With r2SCAN meta-GGA, we obtain for Nb3In [P4/mmm] a cell parameter a of 3.433 Å, a cell parameter along the c axis of 6.397 Å, a mass density of 8.667 g/cm³, an avg. NN distance rNN of 2.872 Å and a minimum nearest-neighbour distance for In of 2.983 Å.